r2SCAN+rVV10//rev-vdW-DF2 run on reaction Ir(hfac)(CO)2(g) + CH3CH2I(g) + 3/2 H2(g) → Ir(s) + 2 CF3CHO(g) + C2H2(g) + 2 CO(g) + CH4(g) + HI(g), hfac: hexafluoroacetylacetonate (remark: this method missed its lab check, putting depositions too far uphill) finished: electronic reaction energy = 4.49 eV, reaction free energy with each gas at 1 bar (200 °C) = 1.38 eV, reaction free energy with each gas at 1 bar (300 °C) = 0.78 eV, reaction free energy with each gas at 1 bar (400 °C) = 0.19 eV
rev-vdW-DF2 run on reaction Ti(C6H6)2(g) + 6 Al(CH3)2Cl(g) + 9/2 H2(g) → Al3Ti(s) + 3 Al(CH3)Cl2(g) + 2 C6H6(g) + 9 CH4(g) (remark: this method missed its lab check, putting depositions too far uphill) finished: electronic reaction energy = -6.96 eV, reaction free energy with each gas at 1 bar (200 °C) = -6.68 eV, reaction free energy with each gas at 1 bar (300 °C) = -6.78 eV, reaction free energy with each gas at 1 bar (400 °C) = -6.85 eV
rev-vdW-DF2 run on reaction 82/5 CuAl(s) + Cu(dmap)2(g) → 29/15 Cu9Al4(s) + 2/3 Al2O3(s) + 4/3 Al4C3(s) + 2 AlN(s) + 6 CH4(g), dmap: 1-dimethylamino-2-propoxide (remark: this method missed its lab check, putting depositions too far uphill) finished: electronic reaction energy = -16.67 eV, reaction free energy with each gas at 1 bar (200 °C) = -20.21 eV, reaction free energy with each gas at 1 bar (300 °C) = -20.80 eV, reaction free energy with each gas at 1 bar (400 °C) = -21.41 eV
rev-vdW-DF2 run on the reaction Ru(dmbd)(CO)3(g) + 5/4 CH3OH(g) → Ru(s) + 5/4 dmbd(g) + 3/2 CO2(g) + 5/4 HCHO(g), dmbd: 2,3-dimethylbutadiene (remark: this method missed its lab check, putting depositions too far uphill) finished: electronic reaction energy = 0.48 eV, reaction free energy with each gas at 1 bar (200 °C) = -0.68 eV, reaction free energy with each gas at 1 bar (300 °C) = -0.90 eV, reaction free energy with each gas at 1 bar (400 °C) = -1.11 eV
rev-vdW-DF2 run on the reaction 2 Al(CH3CH(CH2)CH3)3(g) + Cu(acac)2(g) → CuAl2(s) + 3/2 CH3CHCHC(CH3)O(g) + 6 CH3C(CH2)CH3(g) + 5/2 CO(g) + 4 H2(g), acac: acetylacetonate (remark: this method missed its lab check, putting depositions too far uphill) finished: electronic reaction energy = 6.77 eV, reaction free energy with each gas at 1 bar (200 °C) = -2.42 eV, reaction free energy with each gas at 1 bar (300 °C) = -4.06 eV, reaction free energy with each gas at 1 bar (400 °C) = -5.70 eV
RPBE//rev-vdW-DF2 run on reaction 5 MoH2Cp2(g) + 3/2 Si2H6(g) → Mo5Si3(s) + 10 CpH(g) + 9/2 H2(g) (remark: this method missed its lab check, putting depositions too far uphill) finished: electronic reaction energy = -3.85 eV, reaction free energy with each gas at 1 bar (200 °C) = -9.32 eV, reaction free energy with each gas at 1 bar (300 °C) = -10.49 eV, reaction free energy with each gas at 1 bar (400 °C) = -11.64 eV
r2SCAN+rVV10//rev-vdW-DF2 run on reaction MoF6(g) + 3/2 N2H4(g) → MoN(s) + N2(g) + 6 HF(g) (remark: this method missed its lab check, putting depositions too far uphill) finished: electronic reaction energy = 0.28 eV, reaction free energy with each gas at 1 bar (200 °C) = -3.00 eV, reaction free energy with each gas at 1 bar (300 °C) = -3.61 eV, reaction free energy with each gas at 1 bar (400 °C) = -4.22 eV
RPBE//rev-vdW-DF2 run on reaction NiCp2(g) + H2(g) → Ni(s) + 2 CpH(g) (remark: this method missed its lab check, putting depositions too far uphill) finished: electronic reaction energy = -0.95 eV, reaction free energy with each gas at 1 bar (200 °C) = -0.93 eV, reaction free energy with each gas at 1 bar (300 °C) = -0.96 eV, reaction free energy with each gas at 1 bar (400 °C) = -0.97 eV
optB88-vdW//rev-vdW-DF2 run on reaction Ti(N(CH3)2)4(g) + 2 SiH3Cl(g) → TiSi2(s) + 2 HN(CH3)2(g) + 2 CH3NCH2(g) + 2 H2(g) + 2 HCl(g) (remark: this method missed its lab check, putting depositions too far uphill) finished: electronic reaction energy = 4.28 eV, reaction free energy with each gas at 1 bar (200 °C) = 0.95 eV, reaction free energy with each gas at 1 bar (300 °C) = 0.31 eV, reaction free energy with each gas at 1 bar (400 °C) = -0.33 eV
r2SCAN+rVV10//rev-vdW-DF2 run on reaction Ni(iPr-dad)2(g) + 15/2 AlI3(g) → NiAl(s) + 13/2 AlI(g) + 6 C2H2(g) + 4 HCN(g) + 16 HI(g), iPr-dad: 1,4-diisopropyl-1,4-diazabutadiene (remark: this method missed its lab check, putting depositions too far uphill) finished: electronic reaction energy = 51.43 eV, reaction free energy with each gas at 1 bar (200 °C) = 30.96 eV, reaction free energy with each gas at 1 bar (300 °C) = 27.36 eV, reaction free energy with each gas at 1 bar (400 °C) = 23.74 eV
optB88-vdW//rev-vdW-DF2 run on reaction MoH2Cp2(g) + 5 SiH2I2(g) → MoSi2(s) + 2 cyclo[CH(SiI3)CHCHCHCH](g) + SiI4(g) + 6 H2(g) (remark: this method missed its lab check, putting depositions too far uphill) finished: electronic reaction energy = -1.64 eV, reaction free energy with each gas at 1 bar (200 °C) = -3.00 eV, reaction free energy with each gas at 1 bar (300 °C) = -3.25 eV, reaction free energy with each gas at 1 bar (400 °C) = -3.52 eV
rev-vdW-DF2 run on reaction 11/2 Al(N(CH3)2)3(g) + Ni(CH2CHCH2)Cp(g) → NiAl3(s) + 5/2 AlCp(g) + 12 CH3NCH2(g) + 9/2 HCN(g) + 16 H2(g) (remark: this method missed its lab check, putting depositions too far uphill) finished: electronic reaction energy = 29.71 eV, reaction free energy with each gas at 1 bar (200 °C) = 5.70 eV, reaction free energy with each gas at 1 bar (300 °C) = 1.65 eV, reaction free energy with each gas at 1 bar (400 °C) = -2.43 eV
RPBE//rev-vdW-DF2 run on reaction Ru(Me-amd)2(CO)2(g) + AlH(CH3)2(g) → RuAl(s) + 3 C2H4(g) + 4 HCN(g) + 2 CO(g) + 9/2 H2(g), Me-amd: N,N'-dimethylacetamidinate (remark: this method missed its lab check, putting depositions too far uphill) finished: electronic reaction energy = 7.19 eV, reaction free energy with each gas at 1 bar (200 °C) = -1.67 eV, reaction free energy with each gas at 1 bar (300 °C) = -3.22 eV, reaction free energy with each gas at 1 bar (400 °C) = -4.78 eV
RPBE//rev-vdW-DF2 run on reaction Hf(N(CH3)2)3Cp(g) + 13/2 SiH2I2(g) → HfSi(s) + SiI4(g) + 4 C2H4(g) + 9/2 SiI2(g) + 3 HCN(g) + 17/2 H2(g) (remark: this method missed its lab check, putting depositions too far uphill) finished: electronic reaction energy = 11.86 eV, reaction free energy with each gas at 1 bar (200 °C) = 1.63 eV, reaction free energy with each gas at 1 bar (300 °C) = -0.24 eV, reaction free energy with each gas at 1 bar (400 °C) = -2.10 eV
RPBE//rev-vdW-DF2 run on reaction Ni(iPr-amd)2(g) + 2 SiH2I2(g) → NiSi2(s) + 2 CH3CH(CH3)NCHCH3(g) + 2 C2H2(g) + 2 HCN(g) + 3 H2(g) + 4 HI(g), iPr-amd: N,N'-diisopropylacetamidinate (remark: this method missed its lab check, putting depositions too far uphill) finished: electronic reaction energy = 8.90 eV, reaction free energy with each gas at 1 bar (200 °C) = 0.55 eV, reaction free energy with each gas at 1 bar (300 °C) = -0.91 eV, reaction free energy with each gas at 1 bar (400 °C) = -2.37 eV
r2SCAN+rVV10//rev-vdW-DF2 run on conversion of 5 TiF4 and 13 SiH3N(CH3)2 gas molecules into one formula unit of solid Ti5Si3 plus 13 CH3NCH2, 10 SiF2 and 26 H2 in the gas phase (remark: this method missed its lab check, putting depositions too far uphill) finished: electronic reaction energy = 35.23 eV, reaction free energy with each gas at 1 bar (200 °C) = 12.56 eV, reaction free energy with each gas at 1 bar (300 °C) = 8.56 eV, reaction free energy with each gas at 1 bar (400 °C) = 4.52 eV
r2SCAN+rVV10//rev-vdW-DF2 run on reaction 2 WOCl4(g) + 3/2 Si2H6(g) → W(s) + WO2Cl2(g) + 3 SiCl2(g) + 9/2 H2(g) (remark: this method missed its lab check, putting depositions too far uphill) finished: electronic reaction energy = 1.94 eV, reaction free energy with each gas at 1 bar (200 °C) = -1.55 eV, reaction free energy with each gas at 1 bar (300 °C) = -2.21 eV, reaction free energy with each gas at 1 bar (400 °C) = -2.86 eV
optB88-vdW//rev-vdW-DF2 run on reaction Pt(CH2CHCH2)2(g) + 1/2 O2(g) → Pt(s) + 2 CH2CCH2(g) + H2O(g) (remark: this method missed its lab check, putting depositions too far uphill) finished: electronic reaction energy = -0.66 eV, reaction free energy with each gas at 1 bar (200 °C) = -2.04 eV, reaction free energy with each gas at 1 bar (300 °C) = -2.30 eV, reaction free energy with each gas at 1 bar (400 °C) = -2.55 eV
r2SCAN+rVV10//rev-vdW-DF2 run on the reaction Sc(N(CH3)2)3(g) + SiH3N(CH3)2(g) → ScSi(s) + 4 CH3NCH2(g) + 7/2 H2(g) (remark: this method missed its lab check, putting depositions too far uphill) finished: electronic reaction energy = 4.62 eV, reaction free energy with each gas at 1 bar (200 °C) = 0.47 eV, reaction free energy with each gas at 1 bar (300 °C) = -0.25 eV, reaction free energy with each gas at 1 bar (400 °C) = -0.97 eV
optB88-vdW//rev-vdW-DF2 run on the reaction 2 Ni(CH2CHCH2)Cp(g) + 7 Al(C2H5)3(g) → Ni2Al3(s) + 2 Al(CH2CHCH2)(C2H5)2(g) + 2 AlCp(g) + 17 C2H4(g) + 17/2 H2(g) (remark: this method missed its lab check, putting depositions too far uphill) finished: electronic reaction energy = 12.19 eV, reaction free energy with each gas at 1 bar (200 °C) = -2.66 eV, reaction free energy with each gas at 1 bar (300 °C) = -5.26 eV, reaction free energy with each gas at 1 bar (400 °C) = -7.83 eV
r2SCAN+rVV10//rev-vdW-DF2 run on reaction Co(CO)4(g) + SiH3N(CH3)2(g) → CoSi(s) + CH3NCH2(g) + 4 CO(g) + 2 H2(g) (remark: this method missed its lab check, putting depositions too far uphill) finished: electronic reaction energy = 2.89 eV, reaction free energy with each gas at 1 bar (200 °C) = -0.53 eV, reaction free energy with each gas at 1 bar (300 °C) = -1.15 eV, reaction free energy with each gas at 1 bar (400 °C) = -1.78 eV
optB88-vdW//rev-vdW-DF2 run on the reaction 4 Ti(CH3)Cl3(g) + NH3(g) → TiN(s) + 3 TiCl4(g) + CH3(g) + 3 CH4(g) (remark: this method missed its lab check, putting depositions too far uphill) finished: electronic reaction energy = -3.18 eV, reaction free energy with each gas at 1 bar (200 °C) = -3.89 eV, reaction free energy with each gas at 1 bar (300 °C) = -4.02 eV, reaction free energy with each gas at 1 bar (400 °C) = -4.14 eV
RPBE//rev-vdW-DF2 run on conversion of gaseous CoH(PF3)4 + Si2Cl6 + 5/2 H2 into solid CoSi2 and gaseous 4 PF3 + 6 HCl (remark: this method missed its lab check, putting depositions too far uphill) finished: electronic reaction energy = 4.19 eV, reaction free energy with each gas at 1 bar (200 °C) = -0.17 eV, reaction free energy with each gas at 1 bar (300 °C) = -1.01 eV, reaction free energy with each gas at 1 bar (400 °C) = -1.83 eV
RPBE//rev-vdW-DF2 run on the reaction Ni(EtCp)2(g) + 1/3 Si3H8(g) → NiSi(s) + 2 cyclo[C(CHCH3)CHCHCHCH](g) + 7/3 H2(g) (remark: this method missed its lab check, putting depositions too far uphill) finished: electronic reaction energy = 0.06 eV, reaction free energy with each gas at 1 bar (200 °C) = -2.12 eV, reaction free energy with each gas at 1 bar (300 °C) = -2.50 eV, reaction free energy with each gas at 1 bar (400 °C) = -2.88 eV
rev-vdW-DF2 run on the reaction 18/5 CuAl(s) + Al(C2H5)3(g) → 2/5 Cu9Al4(s) + 3/4 Al4C3(s) + 15/4 CH4(g) (remark: this method missed its lab check, putting depositions too far uphill) finished: electronic reaction energy = -2.62 eV, reaction free energy with each gas at 1 bar (200 °C) = -4.14 eV, reaction free energy with each gas at 1 bar (300 °C) = -4.41 eV, reaction free energy with each gas at 1 bar (400 °C) = -4.67 eV
r2SCAN+rVV10//rev-vdW-DF2 run on reaction Cu(hfac)(vtms)(g) → SiO2(s) + Cu(s) + 33/4 C(s) + 7/4 CH4(g) + 6 HF(g), hfac: hexafluoroacetylacetonate, vtms: vinyltrimethylsilane, SiC5H12 (remark: this method missed its lab check, putting depositions too far uphill) finished: electronic reaction energy = -8.83 eV, reaction free energy with each gas at 1 bar (200 °C) = -13.00 eV, reaction free energy with each gas at 1 bar (300 °C) = -13.80 eV, reaction free energy with each gas at 1 bar (400 °C) = -14.59 eV
r2SCAN+rVV10//rev-vdW-DF2 run on the reaction HfBr4(g) + 4 SiH4(g) → HfSi2(s) + 2 SiBr2(g) + 8 H2(g) (remark: this method missed its lab check, putting depositions too far uphill) finished: electronic reaction energy = 3.85 eV, reaction free energy with each gas at 1 bar (200 °C) = 0.80 eV, reaction free energy with each gas at 1 bar (300 °C) = 0.23 eV, reaction free energy with each gas at 1 bar (400 °C) = -0.35 eV
RPBE//rev-vdW-DF2 run on reaction Co(CO)3(NO)(g) + O3(g) → Co(s) + 3 CO2(g) + NO(g) (remark: this method missed its lab check, putting depositions too far uphill) finished: electronic reaction energy = -7.14 eV, reaction free energy with each gas at 1 bar (200 °C) = -8.15 eV, reaction free energy with each gas at 1 bar (300 °C) = -8.37 eV, reaction free energy with each gas at 1 bar (400 °C) = -8.58 eV
r2SCAN+rVV10//rev-vdW-DF2 run on reaction Cu(P(CH3)3)Cp(g) + [Al(CH3)2Cl]2(g) → Cu(s) + AlCp(g) + Al(CH3)Cl2(g) + P(CH3)3(g) + 3 CH3(g) (remark: this method missed its lab check, putting depositions too far uphill) finished: electronic reaction energy = 7.14 eV, reaction free energy with each gas at 1 bar (200 °C) = 4.00 eV, reaction free energy with each gas at 1 bar (300 °C) = 3.43 eV, reaction free energy with each gas at 1 bar (400 °C) = 2.87 eV
optB88-vdW//rev-vdW-DF2 run on reaction 151/5 CuAl(s) + Cu(hfac)(cod)(g) → 52/15 Cu9Al4(s) + 2/3 Al2O3(s) + 13/4 Al4C3(s) + 2 AlF3(s) + 13/4 CH4(g), cod: 1,5-cyclooctadiene, hfac: hexafluoroacetylacetonate (remark: this method missed its lab check, putting depositions too far uphill) finished: electronic reaction energy = -30.02 eV, reaction free energy with each gas at 1 bar (200 °C) = -31.08 eV, reaction free energy with each gas at 1 bar (300 °C) = -31.18 eV, reaction free energy with each gas at 1 bar (400 °C) = -31.31 eV
RPBE//rev-vdW-DF2 run on reaction Ti(CH3CH(CH3)O)4(g) + Al(C2H5)3(g) → TiAl(s) + 15/4 CH3CH(CH3)OH(g) + 1/4 CH3CHCH2(g) + 23/8 C2H4(g) + 1/4 CO(g) (remark: this method missed its lab check, putting depositions too far uphill) finished: electronic reaction energy = 5.60 eV, reaction free energy with each gas at 1 bar (200 °C) = 1.85 eV, reaction free energy with each gas at 1 bar (300 °C) = 1.12 eV, reaction free energy with each gas at 1 bar (400 °C) = 0.41 eV
rev-vdW-DF2 run on reaction 21/2 [AlH(CH3)2]2(g) + 3 [CuI]3(g) → Cu9Al4(s) + 8 Al(CH3)3(g) + 9 Al(CH3)2I(g) + 21/2 H2(g) (remark: this method missed its lab check, putting depositions too far uphill) finished: electronic reaction energy = -4.68 eV, reaction free energy with each gas at 1 bar (200 °C) = -14.73 eV, reaction free energy with each gas at 1 bar (300 °C) = -16.66 eV, reaction free energy with each gas at 1 bar (400 °C) = -18.60 eV